First-principles data

Within PBEsol, the (110) surface of FeCo$_{2}$Pt$_{3}$Ni$_{2}$ [P4mm, tetragonal] (3.8 Å thick layer) is found to have an E$_{surf}$ of 2.44 J m⁻².